{"formula": "Br₃Cs₂I₃Mo", "sg": "No. 164", "case": "2/2 superlattice", "xc": "PET-OMat-S (machine-learned potential)", "energy of formation [eV per atom]": -1.11}
{"formula": "MgMnSe₂", "sg": "No. 129", "case": "4/4 superlattice", "xc": "PBEsol", "remark": "not the ground state", "energy of formation [eV per atom]": -0.74}